Within r2SCAN+U, the (10-17) surface plane of MgFe2PdO6 (R3) (remark: may be polar) is found to have a surface energy of 1.58 J/m2.
Pb8NiSi6O21 (R-3c) was studied in r2SCAN meta-GGA, where its density equals 7.01 g/cm³, its energy above competing phases equals -5 meV/atom and its cohesive energy equals 5.38 eV/atom.
CaNi2O4 (Pnma) was studied in r2SCAN+U, where its bulk modulus equals 175 GPa.
NiRhO3 (R-3) was studied in r2SCAN meta-GGA, where its density equals 7.04 g/cm³, its energy above competing phases equals 34 meV/atom, its cohesive energy equals 4.73 eV/atom and its states at Fermi level equals 0.42 per eV per atom.
The (1 0 0) surface plane of SiP (I4/m) was studied in r2SCAN meta-GGA, where its surface energy equals 0.83 J/m2.
AuBr (F-43m) was studied in r2SCAN+rVV10, where its net moment equals 0.00 μB/atom.
Ti5ZnB3N2 (Cmcm) was studied in r2SCAN meta-GGA, where its bulk modulus equals 212 GPa.
The (0 2 1) surface plane of LaMnB4 (Cmmm) was studied in r2SCAN meta-GGA, where its surface energy equals 1.74 J/m2.
Within HSE06 hybrid DFT, Ga5As5H5IBr4 (Pmn21) is found to have a computed band gap with spin-orbit coupling of 2.75 eV.
BiScAlTe3 (P-3m1) was studied in r2SCAN+D4, where its energy of formation equals -0.78 eV/atom.
Co4Sn6Te3S3 (P-1) (no spin) was studied in r2SCAN meta-GGA, where its density equals 6.87 g/cm³ and its cohesive energy equals 3.61 eV/atom.
Within r2SCAN meta-GGA, Os2NBr8 (C2/m) is found to have a distance of the first peak above the first inflection of 0.4 eV.
TlAu3S2 (Ima2) (temperature: 300) was studied in Boltzmann equation in PET-MAD, on a structure that the potential relaxed and DFT didn't, where its mean lattice thermal conductivity at 300 K by the Boltzmann equation in a learned potential equals 0.45 W/(m K), its lattice thermal conductivity in its best direction at 300 K by the Boltzmann equation in a learned potential equals 0.63 W/(m K), its lattice thermal conductivity in its worst direction at 300 K by the Boltzmann equation in a learned potential equals 0.32 W/(m K), its ratio of the best direction's lattice thermal conductivity to the worst's at 300 K by the Boltzmann equation in a learned potential equals 1.96, its mean lattice thermal conductivity with one isotope of each element at 300 K by the Boltzmann equation in a learned potential equals 0.45 W/(m K) and its mean width of the phonons, as a share of their frequency, at 300 K by the Boltzmann equation in a learned potential equals 5.90 %.
Within r2SCAN meta-GGA, La2Pd5GaO2 (I4/mmm) is found to have a volume of 17.8 Å³/atom.
Within DFT (PBEsol), the (0001) surface plane of Mg6B2N (P-6m2) is found to have a surface energy of 0.69 J/m2.
ZnGaNbWMoO8 (Cc) was studied in r2SCAN meta-GGA, where its energy of formation equals -2.16 eV/atom.
LiBa2InTe3 (P-3m1) was studied in r2SCAN+rVV10, where its energy of formation equals -1.49 eV/atom.
Within a photodiode's simulation (drift-diffusion, with HSE06's gap and AMSET on r2SCAN's bands), HfS3 (P21/m) is found to have a quantum efficiency at 355 nm of 100 %.
Within Boltzmann equation in PET-MAD, on a structure that the potential relaxed and DFT didn't, Y3GaO6 (R-3) (temperature: 300) is found to have a mean lattice thermal conductivity at 300 K by the Boltzmann equation in a learned potential of 8.56 W/(m K), a lattice thermal conductivity in its best direction at 300 K by the Boltzmann equation in a learned potential of 8.85 W/(m K), a lattice thermal conductivity in its worst direction at 300 K by the Boltzmann equation in a learned potential of 7.96 W/(m K), a ratio of the best direction's lattice thermal conductivity to the worst's at 300 K by the Boltzmann equation in a learned potential of 1.11, a mean lattice thermal conductivity with one isotope of each element at 300 K by the Boltzmann equation in a learned potential of 8.57 W/(m K) and a mean width of the phonons, as a share of their frequency, at 300 K by the Boltzmann equation in a learned potential of 2.00 %.
Within phonons alone in r2SCAN, at 300 K, ScTiRuRh (F-43m) (spin-orbit: if heavy) is found to have a phonon-limited resistivity at 300 K of 19.20 μΩ cm and a mean free path of electrons at 300 K in r2SCAN, with any correction for spin-orbit coupling of 23.6 nm.
PF3 (Pa-3) (element: P) was studied in the Bethe-Salpeter equation for an X-ray absorption spectrum (on r2SCAN's bands), where its cross-section at the first peak of the P K edge by the Bethe-Salpeter equation equals 1.23 Mb.
Within G0W0 with spin-orbit coupling, Li2I3 (C2/m) is found to have a computed band gap of 3.27 eV.
Cu5S2Cl3 (Cm) was studied in r2SCAN meta-GGA, where its volume equals 18.8 Å³/atom.
Within HSE06 hybrid DFT, Ca2PtSi (Cmcm) is found to have a density of 5.70 g/cm³ and an energy above competing phases of 56 meV/atom.
The (10-11) surface plane of LuAlTeO6 (P312) was studied in r2SCAN meta-GGA (remark: may be polar), where its surface energy equals 1.57 J/m2.
KAu4Ga6 (I4/mmm) was studied in r2SCAN meta-GGA, where its energy of formation equals -0.26 eV/atom.
MgMnF4 (P21/c) was studied in Boltzmann equation in r2SCAN+U (remark: without scattering by spins), where its ratio of the best direction's lattice thermal conductivity to the worst's at 300 K by the Boltzmann equation in r2SCAN+U equals 1.36, its lattice thermal conductivity in its worst direction at 300 K by the Boltzmann equation in r2SCAN+U equals 5.82 W/(m K) and its mean lattice thermal conductivity in r2SCAN+U at 300 K equals 6.50 W/(m K).
Zn4TeSe3 (P-43m) was studied in r2SCAN+rVV10, where its computed least direct gap equals 1.57 eV.
Within r2SCAN+rVV10, In3Br4 (Pm-3m) is found to have a net moment of 0.00 μB/atom.
Within r2SCAN+D4, CdSb2Br2 (R-3m) is found to have a bulk modulus of 19 GPa.
Within r2SCAN meta-GGA, Cu5HgSn2Te4Se4 (P-42m) (wavelength: 633, thickness: 10) is found to have a least plasma energy over polarisations of 1.42 eV, a ratio of the second-greatest to the greatest of the three principal plasma energies of 1, a reflectance at 633 nm of 27 %, a plasmonic quality −ε1/ε2 at 633 nm of 0.00, a lightness L* of 62 and a redness a* of -5.
CaNiCuP2 (I-4m2) was studied in anisotropic Eliashberg theory in r2SCAN, where its superconducting temperature by anisotropic Eliashberg theory in r2SCAN equals 0.0 K.